PBEsol+SOC gives Co3Al3Pt2Ir4 (I4/mmm, #139) a net moment of 0.36 μB/atom.